Computed values

A pair of oxygen interstitials in Ru (ruthenium) in P6$_3$/mmc (96-site supercell) was studied in r2SCAN, where its O–O separation in the most stable configuration found equals 3.10 angstrom.